Calculations on ScMg₂Pd₂ [C2/m] with r2SCAN meta-GGA yield a CIELAB lightness L* of 80, a CIELAB a* of 2, a color parameter b* of 11 and a chroma (C*ab) of 11. With r2SCAN meta-GGA, we obtain for MgNi3In2 [P6/mmm] a CIELAB lightness L* of 76, a CIELAB a* of 3, a color parameter b* of 6 and a chroma (C*ab) of 7. With r2SCAN meta-GGA, we obtain for Mg₃Ir₃Zn₂B [P-62m] a CIELAB lightness L* of 75, a CIELAB a* of 1, a color parameter b* of 1 and a chroma (C*ab) of 2. With r2SCAN meta-GGA, we obtain for Sr2Pt3AuSi4 [P-4m2] a CIELAB lightness L* of 81, a CIELAB a* of 1, a color parameter b* of 9 and a chroma (C*ab) of 9. With r2SCAN meta-GGA, we obtain for Sc₂Ru₃Sn [P-3m1] a CIELAB lightness L* of 74, a CIELAB a* of -4, a color parameter b* of 4 and a chroma (C*ab) of 5. Calculations on SrZn3Sn2 [C2/m] with r2SCAN meta-GGA yield a CIELAB lightness L* of 82, a CIELAB a* of 0.00, a color parameter b* of 0.00 and a chroma (C*ab) of 0.00. Calculations on Sc₂Pt₅Au [Pbam] with r2SCAN meta-GGA yield a CIELAB lightness L* of 84, a CIELAB a* of 0.00, a color parameter b* of -3 and a chroma (C*ab) of 3. Calculations on Y12Zn6Sn [Im-3] with r2SCAN meta-GGA yield a CIELAB lightness L* of 81, a CIELAB a* of 0.00, a color parameter b* of 6 and a chroma (C*ab) of 6. With r2SCAN meta-GGA, we obtain for SrMgAu2 [R-3m] a CIELAB lightness L* of 81, a CIELAB a* of 4, a color parameter b* of 1 and a chroma (C*ab) of 5. With r2SCAN meta-GGA, we obtain for AuAlSn [C2/m] a CIELAB lightness L* of 89, a CIELAB a* of -1, a color parameter b* of 1 and a chroma (C*ab) of 1. With r2SCAN meta-GGA, we obtain for TiTaAu [P4/nmm] a CIELAB lightness L* of 80, a CIELAB a* of -1, a color parameter b* of 2 and a chroma (C*ab) of 2. With r2SCAN meta-GGA, we obtain for Hf₂Nb₂Ru [I4/mmm] a CIELAB lightness L* of 79, a CIELAB a* of 0.00, a color parameter b* of 0.00 and a chroma (C*ab) of 0.00. Calculations on Rh2NiSi [Fm-3m] with r2SCAN meta-GGA yield a CIELAB lightness L* of 79, a CIELAB a* of -1, a color parameter b* of 1 and a chroma (C*ab) of 2. Calculations on Zr₂Rh₅Ga [Pbam] with r2SCAN meta-GGA yield a CIELAB lightness L* of 79, a CIELAB a* of -1, a color parameter b* of -1 and a chroma (C*ab) of 1. With r2SCAN meta-GGA, we obtain for Ca₃PdAu₂Sn₃ [P-62m] a CIELAB lightness L* of 79, a CIELAB a* of -1, a color parameter b* of 5 and a chroma (C*ab) of 5. With r2SCAN meta-GGA, we obtain for TiTa₃Mo [Cm] a CIELAB lightness L* of 77, a CIELAB a* of 2, a color parameter b* of 1 and a chroma (C*ab) of 2. With r2SCAN meta-GGA, we obtain for MoPt2 [Immm] a CIELAB lightness L* of 83, a CIELAB a* of 1, a color parameter b* of -3 and a chroma (C*ab) of 3. With r2SCAN+rVV10, we obtain for Hf₂TaSe₆ [C2/m] a CIELAB lightness L* of 71, a CIELAB a* of -5, a color parameter b* of 18 and a chroma (C*ab) of 18. With r2SCAN meta-GGA, we obtain for La2NiAuN [P4/mmm] a CIELAB lightness L* of 78, a CIELAB a* of -3, a color parameter b* of 7 and a chroma (C*ab) of 8. With r2SCAN meta-GGA, we obtain for MgZr2In5 [Pbam] a CIELAB lightness L* of 80, a CIELAB a* of -4, a color parameter b* of 1 and a chroma (C*ab) of 4. With r2SCAN meta-GGA, we obtain for La₂Pd₂Al₃ [C2/m] a CIELAB lightness L* of 80, a CIELAB a* of 0.00, a color parameter b* of 4 and a chroma (C*ab) of 4. Calculations on La₃Al₃Si₂ [Cmcm] with r2SCAN meta-GGA yield a CIELAB lightness L* of 75, a CIELAB a* of 0.00, a color parameter b* of 3 and a chroma (C*ab) of 3. Calculations on La₃Mg₄Ir₄ [Immm] with r2SCAN meta-GGA yield a CIELAB lightness L* of 81, a CIELAB a* of 1, a color parameter b* of 3 and a chroma (C*ab) of 3. Calculations on Sc6Ru5Ga [Immm] with r2SCAN meta-GGA yield a CIELAB lightness L* of 73, a CIELAB a* of 1, a color parameter b* of 5 and a chroma (C*ab) of 5. With r2SCAN+rVV10, we obtain for SrMgSb₂ [Pnma] a CIELAB lightness L* of 65, a CIELAB a* of 6, a color parameter b* of -2 and a chroma (C*ab) of 6. Calculations on Nb₆CrRu₅ [Cmmm] with r2SCAN meta-GGA yield a CIELAB lightness L* of 82, a CIELAB a* of -2, a color parameter b* of 1 and a chroma (C*ab) of 3. Calculations on CuAl2Se4 [P-42m] with r2SCAN meta-GGA yield a CIELAB lightness L* of 40, a CIELAB a* of 3, a color parameter b* of -11 and a chroma (C*ab) of 12. With r2SCAN meta-GGA, we obtain for SrRhO2 [Cmcm] a CIELAB lightness L* of 58, a CIELAB a* of 6, a color parameter b* of 21 and a chroma (C*ab) of 22. Calculations on Ba₂Ag₂Au [Amm2] with r2SCAN meta-GGA yield a CIELAB lightness L* of 78, a CIELAB a* of 4, a color parameter b* of 10 and a chroma (C*ab) of 10. With r2SCAN meta-GGA, we obtain for Ti₂Pd₉Al [P4/mmm] a CIELAB lightness L* of 85, a CIELAB a* of 1, a color parameter b* of 3 and a chroma (C*ab) of 3. Calculations on CaZn₉In₂ [R-3m] with r2SCAN meta-GGA yield a CIELAB lightness L* of 91, a CIELAB a* of -1, a color parameter b* of -2 and a chroma (C*ab) of 2. Calculations on BaPdCuAl₅ [Imm2] with r2SCAN meta-GGA yield a CIELAB lightness L* of 81, a CIELAB a* of 0.00, a color parameter b* of -1 and a chroma (C*ab) of 1.